DFT results

trigonal In3Ni2 (P-3m1, no. 164), [0001] axis strained uniaxially by -1.2%
functional: r2SCAN
mean transverse strain ε_trans: 0.329 %